{"formula": "HgSe4Zn3", "sg": "#215", "xc": "r2SCAN meta-GGA", "lowest zone-centre optic mode frequency (negative when imaginary) [cm^-1]": 37.90, "optical birefringence (extraordinary minus ordinary)": 0.000}
{"formula": "MgRuGa", "sg": "Pmmm", "case": "+2.4% biaxial strain in the (100) plane", "xc": "SG4", "lowest zone-centre optic mode frequency (negative when imaginary) [cm^-1]": 134.9}
{"formula": "Li2PbSb2Sr", "sg": "#164", "xc": "DFT (PBEsol)", "lowest zone-centre optic mode frequency (negative when imaginary) [cm^-1]": 52.43, "absorption edge at α = 10 μm⁻¹ [eV]": 0.922, "reflectivity at 589 nm [%]": 59.95, "index of refraction n for 589 nm light": 4.221, "extinction coefficient k at 589 nm": 3.860, "index of refraction n for 193 nm light": 0.841}
{"formula": "Hf2Lu2O5Se2", "sg": "#139", "case": "on the lattice of La2Hf2O5Se2", "xc": "r2SCAN meta-GGA", "lowest zone-centre optic mode frequency (negative when imaginary) [cm^-1]": 37.12, "mean clamped-ion dielectric constant": 5.199, "directionally averaged long-wavelength refractive index": 2.280, "optical birefringence (extraordinary minus ordinary)": -0.080}
{"formula": "Li2NaTaS4", "sg": "P-42m", "case": "+4.5% biaxial strain in the (001) plane, other dimensions held", "xc": "DFT (PBEsol)", "lowest zone-centre optic mode frequency (negative when imaginary) [cm^-1]": 64.63, "mean clamped-ion dielectric constant": 2.604, "directionally averaged long-wavelength refractive index": 1.614, "optical birefringence (extraordinary minus ordinary)": -0.081}
{"formula": "VSn2I6", "sg": "C2/m", "xc": "rVV10", "lowest zone-centre optic mode frequency (negative when imaginary) [cm^-1]": 15.70}
{"formula": "CGeSn6", "sg": "#156", "xc": "r2SCAN meta-GGA", "lowest zone-centre optic mode frequency (negative when imaginary) [cm^-1]": 30.10}
{"formula": "Bi3Br2Ca6I", "sg": "#12", "xc": "r2SCAN meta-GGA", "lowest zone-centre optic mode frequency (negative when imaginary) [cm^-1]": 14.69}
{"formula": "Ta3In", "sg": "P4/mmm", "case": "+1.2% biaxial strain in the (100) plane", "xc": "HSE06 hybrid DFT", "lowest zone-centre optic mode frequency (negative when imaginary) [cm^-1]": 107.5}
{"formula": "AuB", "sg": "#139", "case": "on the lattice of PtB", "xc": "DFT (PBEsol)", "lowest zone-centre optic mode frequency (negative when imaginary) [cm^-1]": 48.70}
{"formula": "ThSi2-type yttrium disilicide", "case": "+1.5% biaxial strain in the (110) plane", "xc": "PET-OMat-S (machine-learned potential)", "lowest zone-centre optic mode frequency (negative when imaginary) [cm^-1]": 89.43}
{"formula": "ScTaO4", "sg": "C2/m", "xc": "HSE06 hybrid DFT", "lowest zone-centre optic mode frequency (negative when imaginary) [cm^-1]": 73.10}